formula & symmetry & case & functional & remark & defect formation energy [eV] \\
\hline
Ta₅Ge₃ & Fmmm & neutral tantalum vacancy defect (4-fold site), 32-atom cell, Ta-rich growth conditions & DFT-r2SCAN & - & 1.6 \\
Na3CaYSe4 & P-43m & neutral Y vacancy, 36-atom cell, from the pure elements & PET-OMat-S (machine-learned potential) & - & 7.5 \\
MoSSe & P-6m2 & neutral S vacancy, 24-atom cell, from the pure elements & r²SCAN+rVV10 & - & 3.6 \\
zeta′-Au₅Sn & - & neutral gold antisite on the tin site, 24-atom cell, Au-rich growth conditions & PET-OMat-S (machine-learned potential) & - & 0.0 \\
Co2NiSi6 & C2/m & neutral H interstitial, 36-atom cell, from the pure elements & DFT-r2SCAN & doubtful: it includes the strain energy of another functional's geometry & 0.9 \\
ScAl3O6 & Cm & neutral O vacancy (next to 3 Al), 30-atom cell, from the pure elements & DFT-PBEsol & doubtful: it includes the strain energy of another functional's geometry & 6.6 \\
potassium hexahydridoplatinate (K₂PtH₆) & Fm3̄m & neutral hydrogen vacancy defect, 36-atom simulation cell, with respect to the elemental phases & AM05 & - & 1.6 \\
InGa2Al3N6 & Cm & neutral In-on-Al antisite (site 3 of 3), 36-atom cell, from the pure elements & MACE-MPA-0+D3(BJ) (machine-learned potential) & - & 3.3 \\
K₄ZnAs₂ & R3̄m & neutral arsenic antisite on the zinc site, 28-atom simulation cell, with respect to the elemental phases & DFT-r2SCAN & doubtful: it includes the strain energy of another functional's geometry & 0.7 \\
W2S3Se & Pmm2 & neutral W vacancy (site 4 of 4), 24-atom cell, from the pure elements & PBE+D3(BJ) & - & 5.8 \\
TiSnS₄ & P3̄m1 & neutral sulfur vacancy defect (next to 3 Ti), 24-atom simulation cell, with respect to the elemental phases & DFT-PBEsol & doubtful: it includes the strain energy of another functional's geometry & 2.5 \\
Ge3Si & P3m1 & neutral Ge vacancy (site 6 of 6), 32-atom cell, Ge-rich & DFT-r2SCAN & doubtful & 2.6 \\
W₂Mo₂S₃Se₅ & P3m1 & neutral sulfur antisite on the molybdenum site (next to 6 Se), 36-atom simulation cell, with respect to the elemental phases & PBE+D3(BJ) & - & 4.8 \\
Ga₃AlAs₂Sb₂ & Pmm2 & neutral arsenic antisite on the gallium site (site 3 of 3), 32-atom simulation cell, with respect to the elemental phases & PBEsol+D3 & doubtful: it includes the strain energy of another functional's geometry & 1.4 \\
pyrochlore In₂Mn₂O₇ & - & neutral native manganese interstitial, 44-atom simulation cell, with respect to the elemental phases & DFT-PBE & - & 2.3 \\
orthorhombic osmium diboride & Pmmn & neutral hydrogen interstitial, 24-atom cell, B-rich growth conditions & LAK & doubtful: it includes the strain energy of another functional's geometry & 2.0 \\
InGaAl₂O₆ & R3 & neutral oxygen vacancy defect (4-fold site), 40-atom simulation cell, with respect to the elemental phases & PW91 & doubtful: it includes the strain energy of another functional's geometry & 4.4 \\
Cs₂AgInBr₃Cl₃ & Fmm2 & neutral native indium interstitial, 30-atom simulation cell, with respect to the elemental phases & DFT-PBE & - & 1.0 \\
ilmenite zinc metastannate & - & neutral native oxygen interstitial, 40-atom simulation cell, with respect to the elemental phases & DFT-PBE & - & 2.1 \\
Ga₄TeSe₃ & P3m1 & neutral selenium vacancy defect (site 1 of 3), 32-atom simulation cell, with respect to the elemental phases & DFT-PBEsol & doubtful: it includes the strain energy of another functional's geometry & 3.0 \\
Sn₂SeS₃ & - & neutral tin antisite on the selenium site in a sheet, 36-atom simulation cell, with respect to the elemental phases & DFT-r2SCAN & doubtful: it includes the strain energy of another functional's geometry & 1.7 \\
NaH₂As₃O₉ & P1̄ & neutral arsenic vacancy defect (site 1 of 3), 30-atom simulation cell, with respect to the elemental phases & DFT-r2SCAN & doubtful: it includes the strain energy of another functional's geometry & 8.6 \\
GeBi₂Sb₂Te₇ & P3m1 & neutral bismuth antisite on the antimony site (site 1 of 2), 36-atom simulation cell, with respect to the elemental phases & PET-MAD-S 1.6 (machine-learned potential) & doubtful: it includes the strain energy of another functional's geometry & -0.3 \\
NiAs-type SnCu & P63/mmc & neutral Cu vacancy, 32-atom cell, Cu-rich & r²SCAN+D3(BJ)-ATM & - & 0.5 \\